DFT (PBE) run on Br12PtRb4Ti (P-3m1, no. 164) finished: CBM effective mass = 0.98 m_e
PET-OMat-S (machine-learned potential) run on GdRu2 (Fd-3m, no. 227), biaxially strained by -1.2% in the (001) plane finished: mean atomic volume = 18.1 A^3/atom
vdW-DF-cx run on Ba2Bi3PPd4 (P4mm, no. 99) finished: electronic DOS in a window of about ±0.2 eV centered on the Fermi energy = 0.554 states/eV per atom
DFT-LDA run on Co2La2O3Se2 (I4/mmm, no. 139), (101)-layered antiferromagnetic order finished: net spin moment = 0.00 μB per atom